{"compound": "Ru3Ta2Mg", "space_group": "No. 164", "method": "r²SCAN", "remark": "48% if the elements aren't told apart", "percentage area of the main crystallographic form in the equilibrium habit [%]": 27}
{"compound": "W2Ta8Ti", "space_group": "No. 12", "method": "r²SCAN", "remark": "49% if the elements aren't told apart", "percentage area of the main crystallographic form in the equilibrium habit [%]": 19}
{"compound": "Re3VSc2", "space_group": "No. 166", "method": "r²SCAN", "remark": "42% if the elements aren't told apart", "percentage area of the main crystallographic form in the equilibrium habit [%]": 31}
{"compound": "Y4PbTe3", "space_group": "No. 139", "method": "r²SCAN+rVV10", "remark": "93% if the elements aren't told apart", "percentage area of the main crystallographic form in the equilibrium habit [%]": 61}
{"compound": "Ti8Si", "space_group": "No. 139", "method": "r²SCAN", "remark": "43% if the elements aren't told apart", "percentage area of the main crystallographic form in the equilibrium habit [%]": 30}
{"compound": "ZrSc3N4", "space_group": "No. 65", "method": "r²SCAN", "remark": "100% if the elements aren't told apart", "percentage area of the main crystallographic form in the equilibrium habit [%]": 67.2}
{"compound": "ZrDy3N4", "space_group": "No. 65", "method": "r²SCAN+rVV10", "remark": "100% if the elements aren't told apart", "percentage area of the main crystallographic form in the equilibrium habit [%]": 67}
{"compound": "Ac4TlTe3", "space_group": "No. 139", "method": "r²SCAN+rVV10", "remark": "88% if the elements aren't told apart", "percentage area of the main crystallographic form in the equilibrium habit [%]": 59}
{"compound": "HgCd2S3", "space_group": "Cc", "method": "r²SCAN+rVV10", "percentage area of the main crystallographic form in the equilibrium habit [%]": 32, "sphericity of the equilibrium crystal shape": 0.904}
{"compound": "WTi3C4", "space_group": "No. 139", "method": "r²SCAN", "remark": "100% if the elements aren't told apart", "percentage area of the main crystallographic form in the equilibrium habit [%]": 67}
{"compound": "DyHf4Ru5", "space_group": "R-3m", "method": "r²SCAN", "remark": "27% if the elements aren't told apart", "percentage area of the main crystallographic form in the equilibrium habit [%]": 16}
{"compound": "Y4AsSe3", "space_group": "No. 139", "method": "r²SCAN+rVV10", "remark": "98% if the elements aren't told apart", "percentage area of the main crystallographic form in the equilibrium habit [%]": 64}
{"compound": "ZrScN2", "space_group": "No. 123", "method": "r²SCAN+rVV10", "remark": "100% if the elements aren't told apart", "percentage area of the main crystallographic form in the equilibrium habit [%]": 67}
{"compound": "NiRhAs6", "space_group": "Pmmn", "method": "r²SCAN", "remark": "56% if the elements aren't told apart", "percentage area of the main crystallographic form in the equilibrium habit [%]": 21}
{"compound": "Mg2HgZn2Se5", "space_group": "Cm", "method": "r²SCAN+rVV10", "percentage area of the main crystallographic form in the equilibrium habit [%]": 34, "sphericity of the equilibrium crystal shape": 0.905}
{"compound": "SnHgCu2Te3Se", "space_group": "No. 8", "method": "r²SCAN+rVV10", "remark": "25% if the elements aren't told apart", "percentage area of the main crystallographic form in the equilibrium habit [%]": 16}
{"compound": "Au9Hf", "space_group": "No. 12", "method": "r²SCAN", "remark": "41% if the elements aren't told apart", "percentage area of the main crystallographic form in the equilibrium habit [%]": 25}
{"compound": "Zn3Sr2Ge", "space_group": "No. 69", "method": "r²SCAN+rVV10", "remark": "72% if the elements aren't told apart", "percentage area of the main crystallographic form in the equilibrium habit [%]": 50}
{"compound": "Nb3Ir5", "space_group": "Amm2", "method": "r²SCAN", "remark": "33% if the elements aren't told apart", "percentage area of the main crystallographic form in the equilibrium habit [%]": 22.6}
{"compound": "Zr6CN3", "space_group": "No. 146", "method": "r²SCAN", "remark": "59% if the elements aren't told apart", "percentage area of the main crystallographic form in the equilibrium habit [%]": 30}
{"compound": "Lu4SiS3", "space_group": "I4/mmm", "system": "face: (0 0 1)", "method": "GGA-PBEsol", "remark": "100% if the elements aren't told apart", "percentage area of the main crystallographic form in the equilibrium habit [%]": 68}
{"compound": "Bi3La4Br", "space_group": "No. 139", "method": "r²SCAN+rVV10", "remark": "98% if the elements aren't told apart", "percentage area of the main crystallographic form in the equilibrium habit [%]": 68}
{"compound": "Mo5W4", "space_group": "No. 139", "method": "r²SCAN", "remark": "58% if the elements aren't told apart", "percentage area of the main crystallographic form in the equilibrium habit [%]": 33}
{"compound": "Au3Y", "space_group": "No. 59", "method": "r²SCAN", "remark": "29% if the elements aren't told apart", "percentage area of the main crystallographic form in the equilibrium habit [%]": 20}
{"compound": "Sc3SbTe2", "space_group": "No. 71", "method": "r²SCAN", "remark": "100% if the elements aren't told apart", "percentage area of the main crystallographic form in the equilibrium habit [%]": 67}
{"compound": "Zr2Zn3Al", "space_group": "R-3m", "method": "r²SCAN+rVV10", "remark": "60% if the elements aren't told apart", "percentage area of the main crystallographic form in the equilibrium habit [%]": 33}
{"compound": "Ta4Tc", "space_group": "R-3m", "method": "r²SCAN", "remark": "60% if the elements aren't told apart", "percentage area of the main crystallographic form in the equilibrium habit [%]": 32}
{"compound": "Ni2Co", "space_group": "No. 71", "method": "r²SCAN", "remark": "63% if the elements aren't told apart", "percentage area of the main crystallographic form in the equilibrium habit [%]": 33}
{"compound": "Ni7CoSi8", "space_group": "No. 2", "method": "r²SCAN+rVV10", "remark": "24% if the elements aren't told apart", "percentage area of the main crystallographic form in the equilibrium habit [%]": 10}
{"compound": "Co6FeMn", "space_group": "No. 38", "method": "r²SCAN", "remark": "58% if the elements aren't told apart", "percentage area of the main crystallographic form in the equilibrium habit [%]": 37}
{"compound": "Cd3NaO4", "space_group": "No. 65", "method": "r²SCAN", "remark": "100% if the elements aren't told apart", "percentage area of the main crystallographic form in the equilibrium habit [%]": 65}
{"compound": "γ-BaAlF5", "space_group": "P21", "method": "r²SCAN", "percentage area of the main crystallographic form in the equilibrium habit [%]": 19}